Computed values

When gaseous CCl2Br (name: bromodichloromethyl radical) is calculated with ωB97X-D3(BJ), the C(center)–Cl(ligand) distance is 1.697 Å, the C–Br interatomic distance is 1.860 Å, the bond angle ∠(Br–C–Cl) is 118 degrees and the Cl–C–Cl angle is 117 degrees.
We ran ωB97X-D3(BJ) on gaseous CClBr2⁺ (singlet, cation of: dibromochloromethyl radical) and found that its C–Cl interatomic distance is 1.640 Å, its C(center)–Br(ligand) distance is 1.800 Å, its Br–C–Br angle is 120 degrees and its bond angle ∠(Br–C–Cl) is 120 degrees.
When gaseous CCl (name: chloromethylidyne radical) is calculated with ωB97X-D3(BJ), the C–Cl interatomic distance is 1.644 Å.
When gaseous CCl2I⁺ (singlet, cation of: dichloroiodomethyl radical) is calculated with ωB97X-D3(BJ), the C(center)–Cl(ligand) distance is 1.644 Å, the C–I interatomic distance is 2.002 Å, the Cl–C–Cl angle is 119 degrees and the bond angle ∠(Cl–C–I) is 121 degrees.